Simulation summary

Li3CaB6C6 (P-31m, trigonal) / r²SCAN / formation energy ΔEcp relative to the most competing phases: 61 meV/atom / DOS(EF): 0.19 per eV per atom
Au5Si3 (C2) / r²SCAN (remark: with spin-orbit coupling) / formation energy ΔEcp relative to the most competing phases: 61 meV/atom
Mg2CdAs2 (Fdd2) / r²SCAN+rVV10 / formation energy ΔEcp relative to the most competing phases: 48 meV/atom
LiPtGa (P63/mmc, hexagonal) / r²SCAN (remark: with spin-orbit coupling) / formation energy ΔEcp relative to the most competing phases: 31 meV/atom
V3NiB5 (Cmcm) / r²SCAN / formation energy ΔEcp relative to the most competing phases: 33 meV/atom / DOS(EF): 0.43 per eV per atom
PbSb3OSe3SF (C2/m, monoclinic) / HSE06+D3 (remark: with spin-orbit coupling) / formation energy ΔEcp relative to the most competing phases: 31 meV/atom
Ag2Mg2CdSe4 (R-3m, rhombohedral) / r²SCAN+rVV10 / formation energy ΔEcp relative to the most competing phases: 64 meV/atom
CdSb2I2 (R-3m, rhombohedral) / r²SCAN+D4 / formation energy ΔEcp relative to the most competing phases: 39 meV/atom